DFT results

Q: What does DFT (r2SCAN) give for the (110) facet of VRuCoGa in P4mm, #99 (6.3 Å slab) (remark: doubtful: it includes the strain energy of another functional's geometry)?
A: The surface energy is 2.0 J/m2.

Q: What does optB88-vdW give for the (100) facet of TaAl in I41/amd, #141 (9.8 Å slab) (remark: doubtful: it includes the strain energy of another functional's geometry)?
A: The surface energy is 2.2 J/m2.

Q: What does DFT (r2SCAN) give for the (100) facet of Mg2IrSi2 in P4/mbm, #127 (6.2 Å slab)?
A: The surface energy is 1.5 J/m2.

Q: What does SevenNet-0 (machine-learned potential) give for the (100) facet of Fe5Pt5Pd2 in C2/m, #12 (12.1 Å slab)?
A: The surface energy is 1.6 J/m2.